Computed values

r2SCAN gives V_O in amorphous In-Ga-Zn-O (In:Ga:Zn = 5:1:3 at. ratio) (21 sampled sites that can trap electrons, Fermi level at the conduction band minimum) (remark: a learned potential made the glass; not checked against measurements) a site fraction with stable q = +2 of 100 %.